tetragonal magnesium zinc oxide (Mg3ZnO4) (space group P4/mmm) by revPBE+U => relative energy vs. the R-3m polymorph -2.77 meV/atom
hexagonal tin germanide (SnGe) (space group P63/mmc) by DFT (PBEsol) (remark: doubtful: it includes the strain energy of another functional's geometry) => relative energy vs. the R-3m polymorph 45.92 meV/atom
Ni3Fe (space group I4/mmm) by MEAM (force field) => relative energy vs. the R-3m polymorph -60.75 meV/atom
tetragonal Cd2SeTe (space group P-4m2) by MACE-MPA-0 (machine-learned potential) => relative energy vs. the R-3m polymorph -163.8 meV/atom
HfSnS4 (space group I41/a) by DFT (PBE) => relative energy vs. the R-3m polymorph -174.3 meV/atom
h-MgO (space group P63/mmc) by DFT (PBEsol) => relative energy vs. the R-3m polymorph 6.19 meV/atom
cubic PdNi intermetallic (space group Pm-3m) by SevenNet-l3i5 (machine-learned potential) => relative energy vs. the R-3m polymorph -22.39 meV/atom
SiC (space group P63/mmc) by r²SCAN+rVV10 (remark: doubtful: it includes the strain energy of another functional's geometry) => relative energy vs. the R-3m polymorph 116.6 meV/atom
lonsdaleite (C) (space group P63/mmc) by PW91 (remark: doubtful: it includes the strain energy of another functional's geometry) => relative energy vs. the R-3m polymorph 151.2 meV/atom
CdCl2 (space group P-3m1) by PBE+D3(BJ) => relative energy vs. the R-3m polymorph 0.12 meV/atom
wurtzite GaP (space group P63mc) by WC (remark: doubtful: it includes the strain energy of another functional's geometry) => relative energy vs. the R-3m polymorph -118.8 meV/atom
SiSn (space group P63mc) by r2SCAN meta-GGA (remark: doubtful: it includes the strain energy of another functional's geometry) => relative energy vs. the R-3m polymorph -94.25 meV/atom
B2 CoFe by r2SCAN meta-GGA (remark: doubtful: it includes the strain energy of another functional's geometry) => relative energy vs. the R-3m polymorph -249.1 meV/atom
rhombohedral GeSb2Te4 (space group R3m) by rev-vdW-DF2 => relative energy vs. the R-3m polymorph -106.8 meV/atom
rock-salt GeC (space group Fm-3m) by DFT (PBE) (remark: doubtful: it includes the strain energy of another functional's geometry) => relative energy vs. the R-3m polymorph 704.0 meV/atom
orthorhombic scandium gallium nitride (ScGaN2) (space group Pna21) by DFT (PBEsol) => relative energy vs. the R-3m polymorph -44.32 meV/atom